| Compound | Space group | System | Functional | Result |
|---|---|---|---|---|
| Cd2O4Si | Imma, no. 74 | - | SevenNet-0 (machine-learned potential) | formation energy -1.64 eV/atom |
| Hf2GeSiO8 | I-4 | - | SevenNet-l3i5 (machine-learned potential) | formation energy -2.85 eV/atom |
| NSc | I4/mmm, no. 139 | silicon atom occupying a nitrogen lattice site, under -1% of biaxial strain in the (001) plane, 1 in 16 | PBEsol | lattice constant a 3.126 Å; lattice constant c 4.597 Å; mean distance from the doped site to its 6 nearest neighbours 2.402 Å; change in volume per atom 2.175 % |
| Co5Fe2(100) slab | C2/m, no. 12 | 11.8 Å film | EAM (force field) | surface energy 2.20 J/m2 |